* PbCd9Be10Te20 [I-4], interstitial H: r2SCAN+rVV10, against HSE06's band edges formation energy of interstitial H⁺ at the valence-band top 1.20 eV
* MoAg₅₅Al₈ [P4/mmm]: DFT-r2SCAN net moment 0.00 μB/atom
* InGaAs2 [Pmc21], (010) surface: DFT-r2SCAN surface energy 0.53 J/m2
* ThAs₂ [P2₁/m], (001) surface plane: DFT-r2SCAN adsorption energy of whole NH3 in r2SCAN -1.01 eV
* Na₇AgTe₄ [P4̄3m]: r2SCAN+rVV10 volume 30.2 Å³/atom
* SiTeS [P2₁/c]: a fit to the RPA's screening (on r2SCAN's bands) inverse range of the screening 1.18 Å⁻¹
* K9Hg5TlTe5 [P1]: r2SCAN+rVV10 energy of formation -0.81 eV/atom
* ScVRu2 [P4/mmm], (211) surface: DFT-r2SCAN surface energy 2.40 J/m2
* scheelite-type YVO4 [I41/a]: DFT-r2SCAN computed least direct gap 3.17 eV; vs observed: YVO4 (I41/amd): optical gap 4.0 eV (absorption edge, approximate)
* ZnGa₂SnN₄ [Pmn2₁]: r2SCAN+rVV10 shear modulus 89 GPa, Young's modulus 228 GPa
* CuZnSc₂GaO₆ [P2/m]: DFT-r2SCAN net moment 0.00 μB/atom
* B1 TiC: DFT-r2SCAN energy of formation -0.98 eV/atom; vs observed: formation enthalpy -183.8 kJ/mol (face-centred cubic, 298 K)
* Li₃Ga₃N₄ [R3m], (112̄0) surface plane: DFT-r2SCAN surface energy 1.38 J/m2
* NbMnCo₃Si [R3m]: DFT-r2SCAN largest atomic moment 3.58 μB, magnetisation 1.06 T, size of the spin polarisation at Fermi level 37 %, lead of parallel spins over the best other order 37 meV per magnetic atom
* Ni₁₁AuSn₄Te₈ [P6₃/mmc], (0001) surface plane: the study of adsorption in HSE06 (starting from r2SCAN's structures) adsorption energy of COOH by HSE06 -0.32 eV, adsorption energy of HCOO by HSE06 -0.40 eV, adsorption energy of COOH less that of HCOO by HSE06 0.09 eV
* Pb₂Mg₃₁Zr₁₅O₆₄ [Pm]: DFT-r2SCAN volume 13.1 Å³/atom
* RbRhTe₂ [R3̄m]: DFT-r2SCAN volume 29.5 Å³/atom
* Be₂HfN₂ [R3̄m]: DFT-r2SCAN volume 10.4 Å³/atom
* Ba₃₁YO₃₁N [P4mm]: r2SCAN0 computed band gap 3.01 eV
* GaAl4P5 [P21]: DFT-r2SCAN volume 20.5 Å³/atom
* MgInAsTe [R3m]: r2SCAN+rVV10 net moment 0.00 μB/atom
* Th(OH)₂F₂ [P4₂/mbc]: DFT-r2SCAN density 5.34 g/cm³, energy above competing phases 115 meV/atom, cohesive energy 5.40 eV/atom
* HfTa₂O₇ [Pnna]: DFT-r2SCAN volume 12.2 Å³/atom
* RuW₂O₆ [P4₂/mnm]: DFT-r2SCAN net moment 0.00 μB/atom
* Bi2MgO6 [P-31m], (0001) surface: DFT-r2SCAN ionization energy 8.54 eV
* ordered Mg₀.₅Cd₀.₅S [Pna2₁], (110) surface plane: DFT-r2SCAN surface energy 0.52 J/m2
* CaLaInSnO₆ [Pc]: DFT-r2SCAN volume 13.3 Å³/atom
* α-Al₂O₃: DFT-r2SCAN density 3.99 g/cm³, energy above competing phases -314 meV/atom, cohesive energy 6.45 eV/atom; vs observed: density 4 g/cm³ (corundum, 298 K), cohesive energy 731 kcal/mol (corundum)
* FeCuGa₂ [Fm3̄m]: DFT-r2SCAN bulk modulus 132 GPa
* Hf₄Mn₇Bi₄ [P3̄m1]: DFT-r2SCAN volume 20.8 Å³/atom
* Sc₂SiSb [Cmcm]: DFT-r2SCAN bulk modulus 80 GPa
* MgSnP2 [I-42d]: DFT-r2SCAN bulk modulus 63 GPa